Computed values

RPBE at r2SCAN's lattice gives the Si-W pair (Si_Hf–W_Hf) in HfZrO₄ (Pc) (C1-symmetric defect in the +2 charge state, polar orthorhombic host with alternating hafnium and zirconium (001) planes) an average Si–O bond length (4 bonds of the defect Si, 96-site supercell, single k-point) of 1.683 Å.